When Ca2CdAsBi (space group Cmc21) is calculated with r2SCAN, the calculated band gap is 0.73 eV.
We ran PBEsol+DMFT on the (110) surface of Fe2PtAu (space group P4/mmm) (7.6 Å film) and found that its calculated band gap is 0.00 eV.
We ran HSE06 on Pb2GeSe3 (space group C2/m) and found that its calculated band gap is 0.39 eV.
We ran HSE06 on the (11-20) surface of V2PdAgS4 (space group P-3m1) (4.7 Å film) and found that its calculated band gap is 0.00 eV.
We ran HSE06 on 4H-GeC (space group P63mc) and found that its calculated band gap is 2.98 eV.
Experiment gives bulk BaTa2O6 (orthorhombic) a band gap of 4.1 eV. When a (1 1 0)-oriented surface of barium metatantalate (space group C2/m) (14.3 Å film) is calculated with HISS+SOC, the calculated band gap is 6.52 eV.
We ran PBEsol on a (11-20)-oriented surface of Ni2CuAl4 (space group R-3m) (6.1 Å film) and found that its calculated band gap is 0.00 eV.
When MgCdSn2O6 (space group R3) is calculated with WC, the calculated band gap is 1.74 eV.
In the lab, ZnSiAs2 (I-42d) shows a band gap of 1.74 eV. We ran r2SCAN on chalcopyrite zinc silicon arsenide (space group I-42d) and found that its calculated band gap is 1.43 eV.
When a freestanding sheet of Zr3VSe8 (space group R-3m) (2 layers) is calculated with rVV10, the calculated band gap is 0.00 eV.
When the (10-10) surface of ScPdGa (space group P-62m) (6.3 Å film) is calculated with PBEsol+DMFT, the calculated band gap is 0.00 eV.
When BaPtGe3 (space group I4mm) is calculated with PBEsol, the calculated band gap is 0.00 eV.
When a (1 1 0)-oriented surface of Ti3MoGa2 (space group P4/mmm) (4.5 Å film) is calculated with HSE06, the calculated band gap is 0.00 eV.
We ran HSE06 on ZrCuGa (space group Pnma) and found that its calculated band gap is 0.00 eV.
We ran HSE06 on a (11-20)-oriented surface of Mg7Pd2Ag (space group P3m1) (4.6 Å film) and found that its calculated band gap is 0.00 eV.
We ran HSE06 on a (100)-oriented film of Au2InSn (about 8 Å thick ({11-20} on the underlying hexagonal axes), with Bi for the outermost In) and found that its calculated band gap is 0.00 eV.
When Ni3GaC (space group R-3m) is calculated with r2SCAN+rVV10, the calculated band gap is 0.00 eV.
When a (11-20)-oriented surface of ordered Cd0.5Hg0.5Te (space group P3m1) (9.2 Å film) is calculated with r2SCAN+rVV10, the calculated band gap is 1.45 eV.
When Hf3Ti9Ga4N2 (space group Fmmm) is calculated with rMS-RPBEl, the calculated band gap is 0.00 eV.
We ran PBEsol on Ti4Ag4Cu4AlGa3 (space group P-43m) and found that its calculated band gap is 0.00 eV.
We ran PBEsol on a (1 0 0)-oriented surface of NbNiAs (space group Pnma) (12.5 Å film) and found that its calculated band gap is 0.00 eV.
When a (11-20)-oriented surface of BeCd3S2Te2 (space group R3m) (4.2 Å film) is calculated with r2SCAN, the calculated band gap is 2.70 eV.
When a (110)-oriented film of Y8RuCu2 (about 10 Å thick (on the ordered crystal's own axes), with Gd for the outermost Y) is calculated with r2SCAN, the calculated band gap is 0.00 eV.
We ran BLYP on the (100) surface of InAlSe2 (space group C2/c) (12.0 Å film) and found that its calculated band gap is 0.30 eV.